| Crystal | Symmetry | Functional | Formation energy from the elements [eV per atom] |
|---|---|---|---|
| MnFe4CoRh2 | P4/nmm | r²SCAN | -0.22 |
| YHfZr7Al3 | Amm2 | r²SCAN | -0.26 |
| V5B6 | Cmmm | r²SCAN | -0.89 |
| AlSbO4 | I41md | r²SCAN | -2.31 |